Computed values

r²SCAN run on BaLuAcHfO6 (space group R3) finished: energy of formation = -3.69 eV per atom
GGA-PBE run on C15 CaNi2 (space group Fd-3m) finished: energy of formation = -0.19 eV per atom
r2SCAN+rVV10 run on Cs2HfHgPo4 (space group I-42m) finished: shear modulus = 10.9 GPa, Young's modulus = 27.4 GPa
r2SCAN+U run on Cr4F12Rb3 (space group R-3m) finished: net moment = 0.79 μB per atom
r²SCAN run on GdZnIn (space group P63mc) finished: volume = 23.1 Å³ per atom
r²SCAN run on Zn3Sn3As2P4 (space group Cm) finished: energy of formation = -0.21 eV per atom
PBEsol+DMFT at 600 K with a fixed double counting run on Fe4Ni11S16 (space group P-3m1), double counting: fixed, kelvin: 600 finished: magnetic ions' share of the states at the poorer edge of the gap by DMFT, taken as 0 if there is no gap or a wide band sets it = 0.0 %
r2SCAN+U run on Na3Fe2SbO6 (space group C2/m) finished: density = 4.84 g/cm³, energy above competing phases = -24 meV/atom